Crystal, Symmetry, Case, Method, Result
Cs2CrF6, -, "(110) film, about 13 Å thick, with Cl for the outermost F", DFT (PBEsol), mean distance to the nearest neighbour 2.159 Å; height between the outermost atoms 13.00 Å; distance from a replaced site to the nearest atom of the rest of the film 2.227 Å
Pd2Au2Ag3, C2/m, "(100) surface, 8.8 Å film", HISS, density of states within about 0.2 eV of the Fermi level 0.158 states/eV per atom
cubic ZrS2(001), "Fd-3m, #227", 12.9 Å film, DFT-LDA, computed smallest direct gap 0.433 eV
Au6Sn2Bi, C2/c, -, vdW-DF2, computed band gap 0.0 eV